DFT results

V<sub>2</sub>OBr<sub>3</sub> (space group No. 11)
functional: r2SCAN+U+rVV10
distance between the nearest vanadium and oxygen atoms: 1.95 Å
distance between the nearest vanadium and bromine atoms: 2.59 Å

Ti2Ni9Rh (space group P4/mmm)
functional: r2SCAN meta-GGA
3d-projected electron count per Ti site in the occupied bands: 3.0
occupied Ti 3d band center relative to the Fermi level: -2.92 eV
3d-projected electron count per Ni site in the occupied bands: 8.8
occupied Ni 3d band center relative to the Fermi level: -2.25 eV
4d-projected electron count per Rh site in the occupied bands: 8.4
occupied Rh 4d band center relative to the Fermi level: -3.14 eV